formula; symmetry; case; theory; remark; result
SiGe5N8; Cc; -; r2SCAN; doubtful; harmonic average of the effective mass of holes over crystal directions 1.502 m0
calcite LuBO3; R-3c; -2% (0001) biaxial strain; r2SCAN; -; "harmonic average of the effective mass of holes over crystal directions 1.310 m0; total energy per atom referenced to zero strain 9.218 meV atom⁻¹; avg. in-plane stress (+ = tension) -6.013 GPa"